Computed values

Within LAK on r²SCAN geometries, an O atom (bonded to 3 In; 2.96 Å from the defect) at interstitial H (charge -1; as H on metal; nearest metals In at 1.9 Å, In at 2.0 Å, In at 2.9 Å, In at 3.3 Å and In at 3.4 Å) in amorphous In2O3 (remark: such values missed their lab check; a learned potential made the glass; the structure isn't a minimum in HSE06; usually not the lowest form at this charge) is found to have a ¹⁷O quadrupolar coupling constant C_Q of 4.80 MHz. An O atom (bonded to 1 Ga and 2 Zn; 3.38 Å from the defect) at an O vacancy (charge +2; the missing O was bonded to 2 Ga and 2 Zn; nearest metals Ga at 2.2 Å, Zn at 2.4 Å, Zn at 2.5 Å, Ga at 2.6 Å and Ga at 3.2 Å) in amorphous oxide of Ga and Zn in the atomic ratio 1:1 was studied in LAK on r²SCAN geometries (remark: such values missed their lab check; a learned potential made the glass), where its ¹⁷O quadrupolar coupling constant C_Q equals 3.83 MHz. Within HSE06 on r²SCAN geometries, an O atom (bonded to 4 In at 2.08 to 2.27 Å) in amorphous oxide of In and Zn in the atomic ratio 5:1 (quenched, defect-free, sample ID 3) (remark: such values missed their lab check; a learned potential made the glass) is found to have a ¹⁷O quadrupolar coupling constant C_Q of -2.62 MHz. An O atom (bonded to 2 In and 2 Zn at 2.03 to 2.24 Å) in amorphous oxide of In and Zn in the atomic ratio 2:1 (quenched, defect-free, sample ID 8) was studied in r2SCAN meta-GGA (remark: such values missed their lab check; a learned potential made the glass; the sign means little, as η is near 1), where its ¹⁷O quadrupolar coupling constant C_Q equals 4.20 MHz and its EFG tensor asymmetry equals 0.94. An O atom (bonded to 1 In, 1 Ga and 1 Zn; 3.33 Å from the defect) at an O vacancy holding one H (charge -1; as H on metal; the missing O was bonded to 1 In, 1 Ga and 1 Zn; nearest metals Zn at 2.2 Å, Ga at 2.2 Å, In at 2.5 Å, Ga at 2.8 Å and Zn at 3.1 Å) in amorphous In-Ga-Zn oxide (In:Ga:Zn = 1:4:1) was studied in LAK on r²SCAN geometries (remark: such values missed their lab check; a learned potential made the glass; it may ionize in a larger cell; metals trap two of the electrons, and in HSE06 such forms are almost never as stable as charge +1), where its ¹⁷O quadrupolar coupling constant C_Q equals 3.74 MHz. Within LAK on r²SCAN geometries, an O atom (bonded to 3 Ga; to 3 Ga and 1 Zn without the defect; 3.88 Å from the defect) at interstitial H (charge +1; as a hydroxyl; nearest metals Ga at 2.4 Å, In at 2.5 Å, Ga at 2.5 Å, Ga at 2.8 Å and Ga at 3.0 Å) in amorphous phase of In-Ga-Zn-O with 2:3:1 cation stoichiometry (remark: such values missed their lab check; a learned potential made the glass; includes a lasting rearrangement of the glass) is found to have a ¹⁷O quadrupolar coupling constant C_Q of 4.50 MHz. Within r2SCAN meta-GGA, an O atom (bonded to 2 Ga and 1 Zn; 2.65 Å from the defect) at an O vacancy with one H 2.0 Å away (charge -1; as H on metal; the missing O was bonded to 2 Ga and 2 Zn; the metals nearest to the vacant site are Ga at 1.5 Å, Zn at 1.6 Å, Ga at 2.0 Å, Zn at 2.7 Å and Zn at 2.8 Å) in amorphous Ga-Zn oxide (Ga:Zn = 2:1) (remark: such values missed their lab check; a learned potential made the glass; metals trap two of the electrons) is found to have a ¹⁷O quadrupolar coupling constant C_Q of 5.18 MHz and an EFG tensor asymmetry of 0.40. An O atom (bonded to 1 In, 1 Ga and 1 Zn; 3.77 Å from the defect) at interstitial H (charge -1; as H on metal; nearest metals Ga at 1.6 Å, Zn at 2.3 Å, Zn at 2.4 Å, Ga at 2.7 Å and Zn at 3.1 Å) in amorphous phase of In-Ga-Zn-O with 1:3:2 cation stoichiometry was studied in LAK on r²SCAN geometries (remark: such values missed their lab check; a learned potential made the glass; usually not the lowest form at this charge), where its ¹⁷O quadrupolar coupling constant C_Q equals 6.04 MHz. Within r2SCAN meta-GGA, an O atom (bonded to 2 In and 2 Ga at 1.83 to 2.59 Å) in amorphous phase of In-Ga-Zn-O with 1:2:1 cation stoichiometry (quenched, defect-free, sample ID 5) (remark: such values missed their lab check; a learned potential made the glass) is found to have a ¹⁷O quadrupolar coupling constant C_Q of 3.29 MHz and an EFG tensor asymmetry of 0.89. Within HSE06 on r²SCAN geometries, an O atom (neighbours Zn at 1.93 Å (which has 4 O), Zn at 1.97 Å (4 O), Zn at 1.98 Å (4 O), In at 2.40 Å (5 O); 3.06 Å from the defect) at an O vacancy (charge 0; the missing O was bonded to 3 In and 1 Zn; nearest metals Zn at 1.7 Å, In at 2.0 Å, In at 2.2 Å, In at 2.8 Å and Zn at 3.0 Å) in amorphous phase of In-Ga-Zn-O with 5:1:3 cation stoichiometry (remark: such values missed their lab check; a learned potential made the glass; it may ionize in a larger cell) is found to have a ¹⁷O quadrupolar coupling constant C_Q of 5.56 MHz and an EFG tensor asymmetry of 0.48. Within HSE06 on r²SCAN geometries, an O atom (bonded to 3 Ga; 2.10 Å from the defect) at interstitial H (charge -1; as a hydroxyl; nearest metals Ga at 2.4 Å, Ga at 2.5 Å, Ga at 2.8 Å, Ga at 3.0 Å and Ga at 3.0 Å) in non-crystalline Ga2O3 (remark: such values missed their lab check; a learned potential made the glass; metals trap two of the electrons; includes a lasting rearrangement of the glass) is found to have a ¹⁷O quadrupolar coupling constant C_Q of 5.39 MHz. Within HSE06 on r²SCAN geometries, an O atom (bonded to 1 Ga and 2 Zn at 1.80 to 1.92 Å) in amorphous oxide of Ga and Zn in the atomic ratio 1:2 (quenched, defect-free, sample ID 5) (remark: such values missed their lab check; a learned potential made the glass) is found to have a ¹⁷O quadrupolar coupling constant C_Q of 4.65 MHz.